Computed values

With r2SCAN+rVV10, we obtain for a neutral Te atom on Ge's site in H-terminated Ge(111) (surface cell area 1.25 nm²) a mean Te–host bond length ⟨d⟩ at a site in the outermost atomic layer of 2.67 angstrom, an average Te bond length to host neighbours, 4th atomic layer of 2.71 angstrom, a mean length of the Te atom's bonds to the host (in the eighth atomic layer) of 2.73 Å and an average Te–host bond length in the top atomic layer with the site's H removed of 2.68 angstrom.